First-principles data

With DFT-PBEsol, we obtain for trigonal ordered Cd₀.₂₅Mg₀.₇₅Se₀.₂₅Te₀.₇₅ in No. 156 a total (electronic + ionic) dielectric constant of 8.8.